Calculated properties

When the (0001) surface of La2ThC2 [P-3m1] is calculated with r2SCAN+rVV10, the E_surf is 0.6 J m-2.